DFT results

Measurements on Mg0.4Zn0.6O (alloy, wurtzite, P63mc) find an optical gap of 4.35 eV (film, 298 K, approximate, excitonic absorption edge, barrier layers, optical transmittance).
Task: estimate the mBJ result for ordered Mg₀.₄Zn₀.₆O (R3m) (at 6 gigapascals).
Answer: calculated direct gap Eg,dir 3.149 eV

Task: estimate the rev-vdW-DF2 result for B₂S₃ (R3̄c) (remark: without LO-TO splitting).
Answer: highest phonon wavenumber at q = 0 (without LO–TO splitting) 851 1/cm

Q: What does PET-OMat-S (machine-learned potential) give for La2PbSnS6 (P21/c) (remark: without LO-TO splitting)?
A: The highest phonon wavenumber at q = 0 (without LO–TO splitting) is 272 1/cm.

Task: estimate the PBE+U result for BaSrNi₃F₁₀ (C2/m).
Answer: unit cell dimension a 18.55 Å, lattice constant b 5.954 Å, cell length c 7.745 Å and lattice angle β of the conventional cell 110.8 deg